Crystal & Space group & System & experimental value & Theory & Remark & Result \\
\hline
Ni3Ag2CuSn2 & Pm & - & - & OFR2 & - & electronic density of states near the Fermi level (within about 0.2 eV) 0.529 states/eV per atom \\
ZrS$_2$ (zirconium disulfide) & P6$_3$mc & -0.5% biaxial strain in the (0001) plane & unstrained ZrS2 (C6, P-3m1): band gap = 1.68 eV (indirect) & DSH & - & calculated E$_g$ 2.01 eV \\
V$_3$Mn$_2$ReCo$_3$Pt$_3$ & P$\bar{1}$ & +1.5% biaxial strain in the (100) plane & - & PET-OMat-S (machine-learned potential) & - & atomic volume 13.2 Å3/atom \\
BaSrPCl & R3m & - & - & optB88-vdW & - & electron effective mass 0.47 mₑ \\
TiNbSn2As2 & P4mm & +4.5% biaxial strain in the (001) plane & - & GGA-PBEsol & - & atomic volume 20.7 Å3/atom \\
TiV$_6$Mn$_2$ & C2/m & - & - & r²SCAN & - & electronic density of states near the Fermi level (within about 0.2 eV) 0.949 states/eV per atom; Voigt–Reuss–Hill shear modulus 63.55 GPa; E$_{VRH}$ 172.8 GPa; ν$_{VRH}$ 0.359; speed of sound (longitudinal, polycrystalline) 6.590 km/s; polycrystalline transverse sound velocity 3.089 km/s \\
Ga$_3$AlPSb$_3$ & R3m & - & - & GGA-PBEsol & - & electronic density of states near the Fermi level (within about 0.2 eV) 0.045 states/eV per atom \\
Ge5S2SeTe2 & R-3m & - & - & HSE06 & - & calculated E$_g$ 0.43 eV \\
CI3F3Si & C2/m & - & - & rVV10 & - & atomic volume 27.8 Å3/atom \\
Ba$_4$Pd & Fdd2 & - & - & MACE-MPA-0 (machine-learned potential) & - & compression modulus 12 GPa \\
CaC$_4$O$_4$ (calcium squarate) & I4$_1$/amd & -0.8% uniaxial strain along [100] & - & GGA-PBEsol & - & strain energy per atom 0.405 meV atom⁻¹; tension-positive uniaxial stress -0.944 GPa \\
Ru$_4$Cu & Immm & +2.4% biaxial strain in the (001) plane & - & r²SCAN & - & largest Ru–ligand distance in the first coordination shell 2.756 Å; strain perpendicular to the (001) plane -1.728 % \\
Zr$_3$Ga$_5$ & Pmmm & - & - & GGA-PBEsol & - & atomic volume 17.6 Å3/atom \\
TaNbVN$_3$ & P3m1 & +0.5% biaxial strain in the (0001) plane & - & r²SCAN & - & electronic density of states near the Fermi level (within about 0.2 eV) 0.087 states/eV per atom; strain energy per atom 1.175 meV atom⁻¹; mean biaxial stress (tension positive) 3.900 GPa \\
body-centered cubic rhodium & - & - & - & r²SCAN & doubtful & electronic density of states near the Fermi level (within about 0.2 eV) 1.501 states/eV per atom; maximum spin magnetic moment on a single atom 0.780 μ_B \\
Zn$_4$Pb$_3$SiAs$_8$ & C2 & - & - & GGA-PBEsol & - & electronic density of states near the Fermi level (within about 0.4 eV) 0.163 states/eV per atom \\
Ba$_5$Sb$_2$OS & P4/mmm & - & - & LDA & - & calculated E$_g$ 0.47 eV \\
Sc$_3$Y$_2$Ga$_2$N$_7$ & R3m & +1.2% biaxial strain in the (0001) plane & - & SevenNet-l3i5 (machine-learned potential) & - & strain energy per atom 3.968 meV atom⁻¹; mean biaxial stress (tension positive) 4.353 GPa \\
InAlO$_2$ & Cm & - & - & GGA-PBEsol & doubtful: it relaxed to a cell whose proportions differ from the given one's by over 8% & atomic volume 16.5 Å3/atom \\
NaCd$_2$AlTe$_4$ & I$\bar{4}$2m & - & - & GGA-PBEsol & - & electron effective mass 0.12 mₑ \\
Li$_3$AgI$_4$ & Amm2 & - & - & HSE06 & - & cell parameter a 4.581 Å; length of lattice vector b 9.131 Å; unit cell dimension c 12.89 Å; theoretical density 3.920 g cm⁻³; ⟨d$_{NN}$⟩ 2.784 Å \\
Mg$_4$MnCd$_3$S$_4$Te$_4$ & Cm & - & - & TPSSh & - & maximum spin magnetic moment on a single atom 4.434 μ_B \\
NbTa2W8 & C2/m & - & - & r²SCAN & - & Debye temperature from elastic constants 349.3 K \\
C$_{14}$H$_{10}$In$_2$Cl$_4$O$_4$ & P$\bar{1}$ & - & - & rVV10 & doubtful: it relaxed to a cell whose proportions differ from the given one's by over 8% & atomic volume 12.9 Å3/atom \\
CdZnHfSe4 & I-4 & - & - & PET-OMat-S (machine-learned potential) & without LO-TO splitting & highest phonon wavenumber at q = 0 (without LO–TO splitting) 227 cm⁻¹ \\
Mg2ZnSe2Te & I-4m2 & +3.38% shear strain between [100] and [001] & - & vdW-DF2 & - & calculated minimum direct band gap 1.681 eV \\
Cr$_2$Au$_3$Cu & P4/mmm & on the lattice of Cr2Co3Cu & - & GGA-PBEsol & - & electronic density of states near the Fermi level (within about 0.2 eV) 0.855 states/eV per atom; maximum spin magnetic moment on a single atom 0.000 μ_B \\
Hg4STe3 & P-43m & - & - & SevenNet-l3i5+D3(BJ) (machine-learned potential) & - & lowest zone-center optical phonon frequency (negative if imaginary) -25.95 cm⁻¹ \\
SnC (tin carbide) & P$\bar{4}$m2 & - & - & LAK & - & electronic density of states near the Fermi level (within about 0.2 eV) 0.371 states/eV per atom \\
VB$_4$ & Immm & - & - & N12 & without LO-TO splitting & highest phonon wavenumber at q = 0 (without LO–TO splitting) 864 cm⁻¹ \\
Pd$_3$Al & I4/mmm & - & - & PET-MAD-S 1.6 (machine-learned potential) & - & lowest zone-center optical phonon frequency (negative if imaginary) 135.9 cm⁻¹ \\
Zn$_2$Cd$_3$S$_3$Se$_2$ & Imm2 & - & - & r²SCAN & - & directional harmonic mean hole mass ⟨1/m$_h$*⟩⁻¹ 0.360 mₑ \\